DFT results

| Formula | Symmetry | Method | Resistivity at 300 K of a square wire 8 nm wide [μΩ cm] |
|---|---|---|---|
| Ta5SeS | I4mm | GGA-PBEsol | 40.8 |
| AgAs3 | R-3m | GGA-PBEsol | 29.7 |
| HoCo2Ge2 | #139 | GGA-PBEsol | 20.2 |
| zirconium digermanide | #63 | GGA-PBEsol | 45.5 |
| YZrN2 | #166 | GGA-PBEsol | 26.7 |
| LaCdGa | #12 | GGA-PBEsol | 77.5 |
| Sc3SiSe2 | #15 | GGA-PBEsol | 44.7 |
| ScRh6SiP3 | #174 | GGA-PBEsol | 124.5 |
| Ge5Se6 | #12 | GGA-PBEsol | 126.1 |
| Nd3Cu4Sn2Ge2 | #71 | GGA-PBEsol | 29.4 |
| Zr4SiC3 | P63/mmc | GGA-PBEsol | 43.7 |
| Y4Al2O | #139 | GGA-PBEsol | 118.3 |
| ScHf6N8 | #225 | GGA-PBEsol | 23.0 |
| Sc2GaAs | #63 | GGA-PBEsol | 41.5 |
| Hf2Se3 | Cc | GGA-PBEsol | 82.9 |
| ScTi4N5 | I4/m | GGA-PBEsol | 22.6 |
| ScTa4C4 | #87 | GGA-PBEsol | 15.0 |
| Y3Se2S2 | #12 | GGA-PBEsol | 46.4 |
| TiNb3Al2C2 | #156 | GGA-PBEsol | 28.3 |
| KCa3Pd8 | R3m | GGA-PBEsol | 40.2 |
| Ti3GeO | #63 | GGA-PBEsol | 55.3 |
| Ti4NbC4 | C2/m | GGA-PBEsol | 34.6 |
| L12 Ni3Ge | - | GGA-PBEsol | 68.4 |
| ZrNbB3 | #63 | GGA-PBEsol | 28.1 |